DFT results

H at the fcc Rh Σ7 (321)[-111] symmetric tilt GB, most favorable segregation site, 1 solute per 0.81 nm² / r2SCAN / d_min(H-Rh) at the H solute 1.79 Å / H solute charge from Bader analysis -0.10 e / V_Vor(H solute) 9.4 Å³
a-In2O3, O atom (bonded to 4 In; 2.74 Å from the defect) at an O vacancy holding one H (charge -1; as H on metal; the missing O was bonded to 3 In; nearest metals In at 1.8 Å, In at 1.9 Å, In at 2.2 Å, In at 3.5 Å and In at 3.5 Å) / LAK on r2SCAN geometries (remark: such values missed their lab check; a learned potential made the glass; it may ionize in a larger cell; metals trap two of the electrons, and in HSE06 such forms are almost never as stable as charge +1) / ¹⁷O NMR quadrupolar coupling parameter C_Q -2.50 MHz